Calculated properties

According to HSE06, Li-Ta co-doped wurtzite GaN with 12.5% Li and 12.5% Ta on the cation sites (0 GPa, Ga$_{36}$Li$_6$Ta$_6$N$_{48}$ quasirandom supercell, single configuration) (remark: not checked against measurements) has a clamped static relative permittivity perpendicular to the c axis of 11.26 and a static dielectric constant along c at fixed strain of 20.50. According to PBE0-D3(BJ)//ωB97X-D3(BJ), gaseous SiMe2F(NHSiMe3) (name: fluorodimethyl(trimethylsilylamino)silane) (remark: not checked against measurements) has a vertical IP of 9.04 eV and a first adiabatic ionization energy of 8.36 eV. At the PBEsol on HSE06 geometries level, a P dopant on a N site in AlN (q = +1, S = 1/2, approximately C_3v symmetry) shows a total aluminum spin population of 0.13 electrons, a total nitrogen spin population of 0.43 electrons and a total phosphorus spin population of 0.43 electrons. At the rev-vdW-DF2 level, CH$_3$NH$_2$/MoSi$_2$(110) (tetragonal phase, Mo/Si-terminated) shows a change in zero-point vibrational energy (ZPVE) upon adsorption of 0.09 eV, a net QTAIM charge on the adsorbate of 0.07 e, a ΔWF on adsorption, 1.25 nm² per adsorbate of -0.68 eV and an ω$_{max}$ of the adsorbate (harmonic) of 3405 cm-1. At the PBEsol at r²SCAN's lattice level, a N dopant on an O site adjacent to an As dopant on a Si site in alpha-quartz SiO$_2$ in P3$_2$21 (charge +1, C1 symmetry, local vibrational mode: the only one, an asymmetric Si-N-As stretch, in a phonon gap) (remark: its lab check passed, but had no case like this) shows a harmonic vibrational frequency of 918 cm-1. According to transition-state theory on rev-vdW-DF2//r²SCAN+rVV10, the reaction O-H* + Ru(EtCp)2 → O-Ru(EtCp)* + EtCpH (Ru(EtCp)2 = bis(ethylcyclopentadienyl)ruthenium) at a full inhibitor layer of butanethiol (bound by BuSH + OH* → C4H9S* + H2O; 3.3 per nm²), less one molecule per cell, on amorphous HfO$_2$ surface bearing 6.7 OH groups per nm² (1.19 nm² periodic slab, gas held at 10 Pa) (remark: not checked against measurements; a lower path may exist; one patch of a glass that a learned potential made; with estimated vibrations) has an Arrhenius activation energy E$_a$ with the adsorbed state as initial state, T = 250 °C of 2.22 eV, a base-10 logarithm of the unimolecular rate constant from the adsorbed state in s⁻¹ at 250 °C of -8.9, a log10(k$_{rev}$/s⁻¹) at 250 °C of 4.7 and a log10(r$_{fwd}$ / s⁻¹) per site at 250 °C, reverse reaction neglected of -14.5. At the r2SCAN level, an O atom (bonded to 2 Ga and 2 Zn; 2.84 Å from the defect) at an O vacancy (charge +2; the missing O was bonded to 2 In and 2 Zn; nearest metals Zn at 2.3 Å, In at 2.5 Å, Zn at 2.6 Å, In at 3.1 Å and In at 3.3 Å) in amorphous In-Ga-Zn oxide (In:Ga:Zn = 4:2:3) (remark: such values missed their lab check; a learned potential made the glass) shows a ¹⁷O quadrupole coupling constant (C_Q) of 3.26 MHz and a quadrupolar asymmetry parameter η$_Q$ of 0.31. According to rev-vdW-DF2, the reaction Al(CH3CH(CH2)CH3)2* + TiCpCl3* → Al(CH3CH(CH2)CH3)2Cl* + TiCpCl2* on Al-terminated γ-TiAl(110) (remark: this method missed its lab check; only an estimate, as no saddle converged) has an activation barrier with respect to the separately adsorbed reactants of 0.51 eV. According to RPBE, the Cl_Si substitution at the CSL Σ5 (310)[001] symmetric tilt boundary in CaF2-structured NiSi$_2$ (solute coverage of one atom per 0.92 nm²) (remark: not checked against measurements; the solute relaxes over 1 Å off that site) has a segregation energy at the most stable site, relative to a substitutional site in bulk NiSi$_2$ (negative = favorable segregation) of -1.57 eV. At the B2GP-PLYP-D3(BJ)//ωB97X-D3(BJ) level, gaseous SnBrI2 (name: bromodiiodotin) (remark: not checked against measurements; probably a little low, as the bonds to iodine come out too short) shows a vertical EA of 3.18 eV and an anion VDE of 4.12 eV. According to r²SCAN+rVV10, pseudomorphic platinum on a bare TiN (111) surface terminated by titanium (remark: this method missed its lab check on wetting; the slab's magnetism may be an artefact) has an energy change per atom on transferring metal from its unstrained bulk to monolayer 1 (negative when it wets) of -1.34 eV, a per-atom energy of added monolayer 2 with the unstrained bulk metal as zero of 0.52 eV, a per-atom energy of added monolayer 3 with the unstrained bulk metal as zero of 0.30 eV, a difference in surface energy between the 1 ML-covered and clean substrate, film atoms referenced to the bulk metal of -2.77 J m⁻² and a first-layer binding energy per atom with respect to isolated gas-phase atoms (positive if bound) of 7.45 eV. According to optB88-vdW//rev-vdW-DF2, monatomic hydrogen adsorbed on the (10$\bar{1}$5) facet of Ru after adsorption of ethyl-Cp groups to an areal density of 2.4 nm⁻² (cell cross-section 1.69 nm^2) (remark: the same calculation in rev-vdW-DF2 missed its lab check on clean surfaces; the clean surface's cell may differ in width) has an adsorption energy difference from the bare surface (positive if weaker) of 0.15 eV.